aqueous Si-Br hydrolysis on post-halogen-etch Si (SiH₂(SiH₃)-Br cluster) with H₃O⁺ as the acid, with 3 extra explicit water molecules and 1 M etchant, via an associative route
functional: r²SCAN-D4/SMD//B3LYP-D4
remark: this method missed its lab check; no saddle was found, so a constrained structure stands in for it; probably too high, as the hydronium must stay beside the bond
ΔG_TS1 relative to the sum of the isolated reactants (Si–O bond making, T = 25 °C): 55.0 kJ/mol

the aqueous cleavage of the Si-N bond of Si(OH)3-N(SiH3)2 (a cluster model of silicon nitride) by water, 3 further explicit waters, in pure water, associative path
functional: LC-ωPBE-D3(BJ)/SMD//B3LYP-D4
remark: this method missed its lab check; in ωB97M-V/SMD it lies below a neighboring minimum, so is no barrier from that side
Gibbs free energy of the first transition state (Si-O bond formation and 2 H transfers) relative to the separated reactants at 25 °C: 93.3 kJ/mol

the aqueous cleavage of the Si-F bond of Si(OSiH3)3-F (a cluster model of fluorinated SiO2) by water (helped by HF), 3 further explicit waters, etchant at 1 mol/L, associative path
functional: ωB97M-V/C-PCM//B3LYP-D4
remark: this method missed its lab check; in ωB97M-V/SMD it lies below a neighboring minimum, so is no barrier from that side
ΔG‡(TS1) vs. separated reactants (Si–O formation + H transfer, 25 °C): 73.8 kJ/mol

the aqueous oxidation of the Si-Si bond of SiH2(OH)-SiH2OH (a cluster model of silicon) by H2O2, 3 further explicit waters, etchant at 1 mol/L, multistep oxidation
functional: ωB97M-V/C-PCM//B3LYP-D4
remark: this method missed its lab check; in ωB97M-V/SMD it lies below a neighboring minimum, so is no barrier from that side
Gibbs free energy of the first transition state (Si-O bond formation and 3 H transfers) relative to the separated reactants at 25 °C: 81.3 kJ/mol
G(TS2, 2 H transfers) − G(separated reactants) at 25 °C: 82.7 kJ/mol

aqueous oxidation of the Si-Si bond of SiF-Si across the dimer of a nine-atom cage cut from Si(100) and capped with H (a cluster model of silicon) by H2O2, reactants plus 3 explicit H2O, etchant conc. 1 M, multistep oxidative route
functional: ωB97M-V/SMD//B3LYP-D4
remark: this method missed its lab check; in ωB97M-V/SMD it lies below a neighboring minimum, so is no barrier from that side
ΔG‡(TS1) vs. separated reactants (Si–O formation + H transfer, 25 °C): 62.6 kJ/mol

the aqueous cleavage of the Si-O bond of Si(OH)2F-OSiH3 (a cluster model of SiO2) by H2O2 (keeping its O-O bond), 3 further explicit waters, etchant at 1 mol/L, associative path
functional: ωB97M-V/C-PCM//B3LYP-D4
remark: this method missed its lab check; in ωB97M-V/SMD it lies below a neighboring minimum, so is no barrier from that side
ΔG‡(TS1) vs. separated reactants (Si–O formation + H transfer, 25 °C): 49.9 kJ/mol

the aqueous cleavage of the Si-O bond of Si(OSiH3)2(SiH3)-OSiH3 (a cluster model of silicon's native oxide) by acid hydrolysis with H3O⁺, 3 further explicit waters, etchant at 1 mol/L, associative path
functional: ωB97M-V/C-PCM//B3LYP-D4
remark: this method missed its lab check; in ωB97M-V/SMD it lies below a neighboring minimum, so is no barrier from that side; probably too high, as the hydronium must stay beside the bond
ΔG‡(TS1) vs. separated reactants (Si–O formation + H transfer, 25 °C): 96.0 kJ/mol

aqueous oxidation of the Si-Si bond of SiH(GeH3)(SiH3)-SiH3 (a cluster model of SiGe) by HO2⁻, reactants plus 3 explicit H2O, etchant conc. 1 M, multistep oxidative route
functional: ωB97M-V/SMD//B3LYP-D4
remark: this method missed its lab check; the vibrations don't confirm a saddle
ΔG_TS1 relative to the sum of the isolated reactants (Si–O bond making, T = 25 °C): 34.0 kJ/mol

aqueous cleavage of the Sn-O bond of Sn(CH3)(OH)2-OSn(OH)2CH3 (a cluster model of a tin-oxo resist) by F⁻, 3 additional explicit water molecules, 1 M etchant, pathway in which the metal first binds the incoming group
functional: LC-ωPBE-D3(BJ)/SMD//B3LYP-D4
remark: this method missed its lab check; in ωB97M-V/SMD it lies below a neighboring minimum, so is no barrier from that side; includes the metal's uptake of water; the metal may hold too few waters; forms with a further bridge, which can be much lower, were left out
ΔG_TS1 relative to the sum of the isolated reactants (Sn–F bond making, T = 25 °C): 24.8 kJ/mol

Si-O bond-breaking step in the etching of borosilicate glass by aqueous F⁻ (cluster model SiF₃-OB(OH)₂), with 3 extra explicit water molecules and 1 M etchant, via an associative route
functional: ωB97M-V/SMD//B3LYP-D4
remark: this method missed its lab check; no saddle was found, so a constrained structure stands in for it
ΔG_TS1 relative to the sum of the isolated reactants (Si–F bond making, T = 25 °C): 21.8 kJ/mol

the aqueous cleavage of the Si-Si bond of SiH2(OH)-SiH3 (a cluster model of silicon) by HF, 3 further explicit waters, etchant at 1 mol/L, associative path
functional: PBE0-D3(BJ)/SMD//B3LYP-D4
remark: this method missed its lab check; in ωB97M-V/SMD it lies below a neighboring minimum, so is no barrier from that side
Gibbs free energy of the first transition state (Si-F bond formation and 2 H transfers) relative to the separated reactants at 25 °C: 53.9 kJ/mol
G(TS3, 3 H transfers) − ΣG(isolated reactants) at 25 °C: 69.6 kJ/mol

aqueous Si(OH)₂F-OSi(OH)₃ + H₂SO₄ reaction (Si–O cleavage, SiO₂ cluster model), associative route in 1 M pre-associated etchant with 3 extra explicit solvent waters
functional: ωB97M-V/C-PCM//B3LYP-D4
remark: this method missed its lab check; in ωB97M-V/SMD it lies below a neighboring minimum, so is no barrier from that side
ΔG‡(TS1) vs. separated reactants (Si–O formation + H transfer, 25 °C): 37.7 kJ/mol

the aqueous cleavage of the Si-Si bond of SiH2F-SiH3 (a cluster model of silicon) by water, 3 further explicit waters, in pure water, associative path
functional: r²SCAN-D4/SMD//B3LYP-D4
remark: this method missed its lab check; in ωB97M-V/SMD it lies below a neighboring minimum, so is no barrier from that side
Gibbs free energy of the first transition state (Si-O bond formation and 2 H transfers) relative to the separated reactants at 25 °C: 48.4 kJ/mol

the aqueous cleavage of the Si-Cl bond of Si(SiH3)3-Cl (a cluster model of silicon after a halogen's etch) by F⁻, 2 further explicit waters, etchant at 1 mol/L, associative path
functional: PBE0-D3(BJ)/SMD//B3LYP-D4
remark: this method missed its lab check; no saddle was found, so a constrained structure stands in for it; in ωB97M-V/SMD it lies below a neighboring minimum, so is no barrier from that side
ΔG_TS1 relative to the sum of the isolated reactants (Si–F bond making, T = 25 °C): 28.2 kJ/mol

the aqueous cleavage of the Ge-Si bond of GeH2(SiH3)-SiH3 (a cluster model of SiGe) by OH⁻ with N(CH3)4⁺, 3 further explicit waters, etchant at 1 mol/L, its parts already together, direct path with no adduct
functional: ωB97M-V/SMD//B3LYP-D4
remark: this method missed its lab check; no saddle was found, so a constrained structure stands in for it
TS1 Gibbs energy at 25 °C referenced to the separated reactants (germanium–oxygen bond formation, germanium–silicon bond cleavage and hydrogen transfer): 105.6 kJ/mol

SiH₂(OH)-Si(SiH₃)₂GeH₃ + H₂O₂ reaction in water (Si-Si bond oxidation, SiGe cluster model), reactants plus 3 explicit H2O, etchant conc. 1 M, multistep oxidative route
functional: r²SCAN-D4/SMD//B3LYP-D4
remark: this method missed its lab check; in ωB97M-V/SMD it lies below a neighboring minimum, so is no barrier from that side
ΔG‡(TS1) vs. separated reactants (Si–O formation + H transfer, 25 °C): 53.4 kJ/mol
Gibbs free energy change from the isolated reactants to the second transition state (hydrogen transfer) at 25 °C: 55.9 kJ/mol

Ga(OH)₂(H₂O)-PH₂ + Br₂ reaction in water (Ga–P bond oxidation, cluster model of GaP), reactants plus 3 explicit H2O, etchant conc. 1 M, multistep oxidative route
functional: ωB97M-V/SMD//B3LYP-D4
remark: this method missed its lab check; no saddle was found, so a constrained structure stands in for it; in ωB97M-V/SMD it lies below a neighboring minimum, so is no barrier from that side; includes the metal's uptake of water; the metal may hold too few waters
Gibbs energy of the first transition state relative to the separated reactants (P-Br forms and Br-Br breaks, 25 °C): 8.2 kJ/mol

aqueous oxidation of the Si-Si bond of SiH-Si across the dimer of a nine-atom cage cut from Si(100) and capped with H (a cluster model of silicon) by H2O2, reactants plus 3 explicit H2O, etchant conc. 1 M, multistep oxidative route
functional: ωB97M-V/SMD//B3LYP-D4
remark: this method missed its lab check; in ωB97M-V/SMD it lies below a neighboring minimum, so is no barrier from that side
Gibbs free energy of the first transition state (Si-O bond formation and 2 H transfers) relative to the separated reactants at 25 °C: 108.1 kJ/mol

Si–O bond cleavage in SiF₃-OSi(OH)₃ (a cluster model of SiO₂) by H₃PO₄ together with H₃O⁺ in aqueous solution, associative route in 1 M pre-associated etchant with 3 extra explicit solvent waters
functional: ωB97M-V/C-PCM//B3LYP-D4
remark: this method missed its lab check; in ωB97M-V/SMD it lies below a neighboring minimum, so is no barrier from that side
ΔG‡(TS1) vs. separated reactants (Si–O formation + H transfer, 25 °C): 25.8 kJ/mol
free energy of the second transition state (formation of the Si–O bond) relative to the isolated reactants at 25 °C: 49.3 kJ/mol

the aqueous cleavage of the Si-O bond of Si(OH)2-O in the ring Si(OH)2O(SiH2O)3 (a cluster model of SiO2) by water (helped by H3PO4), 3 further explicit waters, etchant at 1 mol/L, associative path
functional: ωB97M-V/C-PCM//B3LYP-D4
remark: this method missed its lab check; in ωB97M-V/SMD it lies below a neighboring minimum, so is no barrier from that side
ΔG‡(TS1) vs. separated reactants (Si–O formation + H transfer, 25 °C): 79.5 kJ/mol
Gibbs free energy change from the isolated reactants to the second transition state (hydrogen transfer) at 25 °C: 88.8 kJ/mol

splitting of the germanium model compound GeH₂(OH)-GeH₃ at the Ge-Ge bond by the HF₂⁻ anion in water, extra explicit H2O: 3, etchant: 1 mol/L, pathway: direct, no adduct
functional: ωB97M-V/SMD//B3LYP-D4
remark: this method missed its lab check; the vibrations don't confirm a saddle
free energy of TS1 (forming Ge-F, breaking Ge-Ge) relative to isolated reactants at 25 °C: 122.4 kJ/mol

the aqueous cleavage of the B-O bond of BF2-OSi(OH)3 (a cluster model of borosilicate glass) by OH⁻, 3 further explicit waters, etchant at 1 mol/L, associative path
functional: DLPNO-CCSD(T)/CBS//B3LYP-D4 plus ωB97M-V/SMD solvation
remark: this method missed its lab check; no saddle was found, so a constrained structure stands in for it
Gibbs free energy of the first transition state (B-O bond formation and 2 H transfers) relative to the separated reactants at 25 °C: -20.5 kJ/mol
relative free energy of TS2 at 25 °C (B-O cleavage, separated reactants taken as zero): -17.2 kJ/mol

Si-O bond breaking by OH⁻(aq) in SiO₂ modeled as a SiF₃-OSi(OH)₃ cluster, with 3 extra explicit water molecules and 1 M etchant, via an associative route
functional: DLPNO-CCSD(T)/CBS//B3LYP-D4 plus ωB97M-V/SMD solvation
remark: this method missed its lab check; the vibrations don't confirm a saddle
ΔG‡(TS1) vs. separated reactants (Si–O formation + H transfer, 25 °C): -13.6 kJ/mol

aqueous Ge–Si hydrolysis (cluster: GeH₂(SiH₃)-SiH₃, model for: SiGe, reagent: H2O, assisting species: NH₃), extra explicit H2O: 3, etchant: 1 mol/L, pathway: direct, no adduct
functional: LC-ωPBE-D3(BJ)/SMD//B3LYP-D4
remark: this method missed its lab check; no saddle was found, so a constrained structure stands in for it
TS1 Gibbs energy at 25 °C referenced to the separated reactants (germanium–oxygen bond formation, germanium–silicon bond cleavage and hydrogen transfer): 162.6 kJ/mol

acidic Ge–O hydrolysis (cluster: Ge(OH)₃-OGe(OH)₃, model for: GeO₂, etchant: aq. H₃O⁺), with 3 extra explicit water molecules and 1 M etchant, via an associative route
functional: r²SCAN-D4/SMD//B3LYP-D4
remark: this method missed its lab check; in ωB97M-V/SMD it lies below a neighboring minimum, so is no barrier from that side; probably too high, as the hydronium must stay beside the bond
ΔG_TS1 relative to the sum of the isolated reactants (Ge–O bond making, T = 25 °C): 29.6 kJ/mol
Gibbs free energy change from the isolated reactants to the second transition state (hydrogen transfer) at 25 °C: 35.2 kJ/mol

the aqueous cleavage of the Hf-O bond of HfF3-OSi(OH)3 (a cluster model of a silicate of Hf) by H3PO4, 3 further explicit waters, etchant at 1 mol/L, a path on which the metal first binds the new group
functional: ωB97M-V/C-PCM//B3LYP-D4
remark: this method missed its lab check; no saddle was found, so a constrained structure stands in for it; includes the metal's uptake of water; the metal may hold too few waters; forms with a further bridge, which can be much lower, were left out
ΔG_TS1 relative to the sum of the isolated reactants (Hf–O bond making, T = 25 °C): -42.2 kJ/mol
ΔG_TS4 relative to the sum of the isolated reactants (Hf-O scission, T = 25 °C): -53.5 kJ/mol

Si-O bond breaking by OH⁻(aq) in SiO₂ modeled as a SiF₃-OSiH₃ cluster, with 3 extra explicit water molecules and 1 M etchant, via an associative route
functional: ωB97M-V/C-PCM//B3LYP-D4
remark: this method missed its lab check; no saddle was found, so a constrained structure stands in for it; in ωB97M-V/SMD it lies below a neighboring minimum, so is no barrier from that side
ΔG‡(TS1) vs. separated reactants (Si–O formation + H transfer, 25 °C): 37.7 kJ/mol

F⁻ attack on the germanium model cluster GeH(GeH₃)F-GeH₃ with Ge–Ge bond rupture in aqueous solution, with 3 extra explicit water molecules and 1 M etchant, via an associative route
functional: ωB97M-V/C-PCM//B3LYP-D4
remark: this method missed its lab check; no saddle was found, so a constrained structure stands in for it; in ωB97M-V/SMD it lies below a neighboring minimum, so is no barrier from that side
ΔG_TS1 relative to the sum of the isolated reactants (Ge–F bond making, T = 25 °C): 41.6 kJ/mol

aqueous SiH₂(GeH₃)-GeH₃ + HF reaction (Si–Ge cleavage, SiGe cluster model), with 3 extra explicit water molecules and 1 M etchant, via an associative route
functional: ωB97M-V/SMD//B3LYP-D4
remark: this method missed its lab check; in ωB97M-V/SMD it lies below a neighboring minimum, so is no barrier from that side
Gibbs free energy of the first transition state (Si-F bond formation and 2 H transfers) relative to the separated reactants at 25 °C: 72.9 kJ/mol
free energy of the H-transfer transition state TS3 relative to the isolated reactants at 25 °C: 82.5 kJ/mol

F⁻-mediated splitting of Si(OH)F₂-OSiH₃ (SiO₂ model cluster) at its Si–O bond under aqueous conditions, with 3 extra explicit water molecules and 1 M etchant, via an associative route
functional: DLPNO-CCSD(T)/CBS//B3LYP-D4 plus ωB97M-V/SMD solvation
remark: this method missed its lab check; no saddle was found, so a constrained structure stands in for it
ΔG_TS1 relative to the sum of the isolated reactants (Si–F bond making, T = 25 °C): 37.9 kJ/mol

water attack on cluster-modeled GeO₂ (Ge(OH)₃-OGe(OH)₃) with Ge-O bond rupture in aqueous solution, associative pathway in pure water, 3 extra explicit H2O
functional: ωB97M-V/C-PCM//B3LYP-D4
remark: this method missed its lab check; in ωB97M-V/SMD it lies below a neighboring minimum, so is no barrier from that side
ΔG_TS1 relative to the sum of the isolated reactants (Ge–O bond making, T = 25 °C): 29.9 kJ/mol
Gibbs free energy change from the isolated reactants to the second transition state (hydrogen transfer) at 25 °C: 42.1 kJ/mol
free energy of the H-transfer transition state TS3 relative to the isolated reactants at 25 °C: 43.5 kJ/mol

the aqueous cleavage of the Si-O bond of SiH-O at a corner of the cage Si4O6, whose other corners bear H (a cluster model of hydrogen silsesquioxane) by water, 3 further explicit waters, in pure water, associative path
functional: LC-ωPBE-D3(BJ)/SMD//B3LYP-D4
remark: this method missed its lab check; no saddle was found, so a constrained structure stands in for it
ΔG_TS1 relative to the sum of the isolated reactants (Si–O bond making, T = 25 °C): 29.2 kJ/mol